Computed values

Within r2SCAN+U+rVV10, CrTiBr6 (C2/c) is found to have an enthalpy of formation of -1.21 eV/atom. MgMn5O9F (P1) was studied in r2SCAN+U, where its B/G ratio equals 1.48, its vl equals 5.82 km/s, its transverse sound velocity equals 3.47 km/s, its average sound velocity equals 3.84 km/s, its Debye temperature θD equals 505 K and its theoretical minimum κL equals 1.4 W m⁻¹ K⁻¹. Within r2SCAN+U+rVV10, CsTiSnBr6 (C2) is found to have an absolute value of the nuclear quadrupole coupling constant of titanium of 39.8 MHz, a position of the highest-frequency peak in the titanium NQR spectrum of 8.53 MHz, an electric field gradient Vzz at Sn of -4.19 ×10²¹ V/m² and a η of the EFG at Sn of 0.96. K2Mg2TeO6 (C2/m) was studied in r²SCAN, where its C11 equals 179 GPa, its C12 equals 62.5 GPa, its C13 equals 21.7 GPa, its C22 equals 207 GPa, its C23 equals 26.3 GPa and its C33 equals 146 GPa. Within r²SCAN, YSn (Cmcm) is found to have a C44 of 17.2 GPa, a C55 of 77.1 GPa and a C66 of 34.4 GPa. Within r²SCAN, Ba3Sc2O5Te (P4/mmm) is found to have an effective hole mass parallel to the ab plane of 0.53 m0. Within r²SCAN, LaFeBN (P4/nmm) is found to have an average interband ε₂ between 800 and 2500 nm of 24. Within r2SCAN+rVV10, C2H5ClN6PbS (P21/c) is found to have a theoretical smallest valence-to-conduction band separation at the same k-point of 3.46 eV and a theoretical band gap with SOC of 3.11 eV.